Computed values

crystal  system  method  remark  smallest-magnitude principal value of the ¹⁷⁷Hf hyperfine tensor [MHz]  ¹⁷⁷Hf principal hyperfine coupling constant (middle by magnitude) [MHz]  ¹⁷⁷Hf A-tensor eigenvalue of largest magnitude [MHz]
m-HfO₂  complex of a vacancy on the O sublattice and an In dopant on a Hf site, charge -2, spin 1/2, on the O site with 3 Hf at a mean 2.08 Å, about C1 symmetry, nucleus: Hf with 7 O at 2.08 to 2.23 Å, 3.33 Å from the atom with the most spin  HSE06 hybrid DFT  hardly checked against measurements for such a metal; the orbital term is left out, and may be large; the isotropic part lacks core polarization  -6.21  -15.3  -16.9